DFT results

Formula	Space group	Functional	Calculated band gap [eV]
calcium chromium manganese phosphide (CaCrMnP2)	#119	MS-PBEl	0.00
Cd2GeSiP4	I-4	HSE06	2.10